formula  space group  case  functional  remark  total spin magnetic moment of the cell [μ_B]  highest spin magnetic moment among all atomic sites [μ_B]
ordered In0.4Al0.6P  Cm, monoclinic  V_Al⁰ (site 2 of 3), 30-site supercell  r2SCAN  doubtful: the moment doesn't fit the electron count, so bands are partly filled on this k-mesh  2.757  0.319